gas-phase dissociative electron attachment e⁻ + Ru(PhEt)(dmbd) → Ru(dmbd)⁻ + PhEt, PhEt: ethylbenzene, dmbd: 2,3-dimethylbutadiene by r²SCAN-D4//ωB97X-D3(BJ) (remark: not checked against measurements) => thermodynamic threshold energy at 0 K 2.72 eV
reaction Al(C2H5)3* → Al(C2H5)2* + C2H5* on Al-terminated RuAl(100) precovered with 1.9 tmm per nm², 1.07 nm² cell, tmm: trimethylenemethane by harmonic transition-state theory on RPBE//rev-vdW-DF2 (remark: the barrier may be too high, as the path starts above the reactants' lowest state; may be too fast, as any rise to the separated fragments isn't counted; the reactant is unbound in this method, so this means little) => log10(kf/s⁻¹) at 200 °C 2.5, log10(kf/s⁻¹) at 300 °C 4.4, log10(kf/s⁻¹) at 400 °C 5.7
zinc-blende-type GaN alloyed with B at a cation fraction of 6.25%, relaxed lattice parameters and positions (zero stress), one Ga45B3N48 SQS, no configurational averaging by LDA (remark: the same calculation in HSE06 missed its lab check) => calculated energy band gap (counting any defect levels) 2.13 eV
a-InGaZnO (In:Ga:Zn = 3:1:2), Zn atom (bonded to 4 O; 2.32 Å from the defect) at an O vacancy (charge 0; the missing O was bonded to 1 In and 3 Zn; nearest metals In at 1.7 Å, Zn at 2.0 Å, Zn at 2.3 Å, Zn at 2.5 Å and Zn at 3.4 Å) by HSE06 on r²SCAN geometries (remark: such values missed their lab check; a learned potential made the glass; it may ionize in a larger cell) => ⁶⁷Zn C_Q 34.3 MHz
W_Ga with added H near the a-HfO2/a-InGa3Zn2O8 interface, within non-crystalline InGa3Zn2O8, 1.5 Å from interface no. 1 by HSE06 (remark: one site in one model) => total spin magnetization in charge state +4 0.00 Bohr magnetons
amorphous InGaZnO4 of low density (4.75 g/cm³), O atom (of a hydroxyl; neighbours Ga at 1.89 Å (which has 4 O), Zn at 2.02 Å (4 O); H at 0.966 Å; 0.97 Å from the defect) at an O vacancy holding two H (charge +2; as one H on metal and a hydroxyl; the missing O was bonded to 2 In and 1 Zn; nearest metals In at 2.0 Å, Zn at 2.5 Å, Zn at 2.8 Å, Zn at 3.7 Å and Ga at 4.0 Å) by HSE06 on r²SCAN geometries (remark: such values missed their lab check; a learned potential made the glass; includes a lasting rearrangement of the glass) => ¹⁷O quadrupole coupling constant (C_Q) -7.13 MHz, quadrupolar asymmetry parameter ηQ 0.68
clean Ru(0001), reaction C6H15O3Si* + H2 → Si(nPr)(OMe)3 + H* at a full inhibitor layer of trimethoxy(propyl)silane (bound by Si(nPr)(OMe)3 → SiC6H15O3* + ½ H2; 1.9 per nm²), 1.57 nm² supercell, gas pressure 10 Pa by transition-state theory on rev-vdW-DF2//r²SCAN+rVV10 (remark: r2SCAN+rVV10 missed its lab check on layers' densities and losses; a barrierless path may exist; a higher saddle may lie on the way; the adsorbed molecule has a nearly broken bond; the loss may only thin the layer; the reference surface relaxed to a lower form) => log10(net TOF / s⁻¹) at 150 °C, without competing reactions 4.9, log10(net TOF / s⁻¹) at 250 °C, without competing reactions 4.8, log10(net TOF / s⁻¹) at 350 °C, without competing reactions 4.5, log10(net TOF / s⁻¹) at 450 °C, without competing reactions 4.3
monoclinic HfO2 [P21/c], interstitial Rh, net spin 1 μB at charge +2 and 0 μB at charge +1 by r2SCAN (remark: the host also self-traps holes; such values missed their lab check) => luminescence band width at 0 K for capture of a hole by the defect with charge +1 0.46 eV
isolated Ru adatom on Ni(100) by transition-state theory on RPBE (remark: the same calculation in r2SCAN+rVV10 missed its lab check on barriers; the prefactor is assumed, and may be tenfold off) => exchange frequency per pathway with a surface atom at 25 °C 4e-05 s⁻¹, exchange frequency per pathway with a surface atom at 100 °C 0.097 s⁻¹, exchange frequency per pathway with a surface atom at 250 °C 710 s⁻¹, exchange frequency per pathway with a surface atom at 400 °C 99000 s⁻¹
the gas-phase reaction C6H5NH2 + Si(O)(OSiH3)2 → Si(OH)(OSiH3)2(NHC6H5), second reactant: a molecular model of a silanone, which is an Si=O; surface modeled: silica by transition-state theory with Eckart tunneling on ωB97M-V//ωB97X-D3(BJ) (remark: not checked against measurements; in ωB97M-V at 300 °C it's limited by collisions, so only an upper bound; overstated, as the saddle lies below the reactants) => log10(k∞/cm³ molecule⁻¹ s⁻¹) at 100 °C -9.5, log10(k∞/cm³ molecule⁻¹ s⁻¹) at 200 °C -9.5, log10(k∞/cm³ molecule⁻¹ s⁻¹) at 300 °C -9.5, log10(k∞/cm³ molecule⁻¹ s⁻¹) at 400 °C -9.8
gaseous SiCpMe, name: (cyclopentadienyl)(methyl)silicon by ωB97M-V//ωB97X-D3(BJ) => E(cation//cation) − E(cation//neutral) -0.90 eV
clean Mo(110), C atom (bonded to 3 H and C) of intact adsorbed butanal, surface concentration Γ = 0.89 nm⁻² by PBEsol ΔSCF on r²SCAN+rVV10 geometries (remark: its lab check passed, but had no case like this; the hole is probably overscreened in this small cell) => C 1s binding energy (referenced to the Fermi level, calibrated to one measured line) 285.04 eV
gas-phase electron-impact dissociative ionization CuCl(PF3) + e⁻ → PF3⁺ + CuCl + 2e⁻ by B2GP-PLYP-D3(BJ)//ωB97X-D3(BJ) (remark: not checked against measurements) => thermodynamic threshold energy at 0 K 12.98 eV
P42/nmc-phase HfO2 with 12.5% Y and 6.25% Ge cation substitution, compensated by vacancies on 3.12% of the O sites, relaxed lattice parameters and positions (zero stress), one Hf26Y4Ge2O62 SQS, no configurational averaging by r2SCAN (remark: not checked against measurements; the tetragonal cell is distorted, and is tetragonal only on average) => short lattice constant of the pseudocubic cell 5.093 angstrom, middle pseudocubic lattice parameter 5.125 angstrom, long-axis lattice parameter of the pseudocubic cell 5.137 angstrom
amorphous Si3N4 with 4.3 NH2 and 4.3 NH per 100 Å² of surface, reaction RuCpEt(CO)2 → Ru(C5H5)Et(CO)* + CO (RuCpEt(CO)2 = dicarbonyl(cyclopentadienyl)(ethyl)ruthenium), 1.16 nm² of surface per supercell by rev-vdW-DF2//r²SCAN+rVV10 (remark: r2SCAN+rVV10 missed its lab check on barriers; an approximate top, which may be no true saddle; its edge-sharing tetrahedra may be unusually reactive; one patch of a glass that a learned potential made; the slab has a lower form) => ΔE‡ (from the adsorbed state) 2.16 eV, ΔETS (vs. separated reactants) 1.45 eV
interstitial H in amorphous Ga2O3, mean over samples, Fermi level at the conduction band minimum, against ½H2 by DD-PBE0 (remark: a learned potential made the glass; the activation energy is too high, to judge by measurements) => E_form,min + E_mig (long-range), charge +1 1.73 eV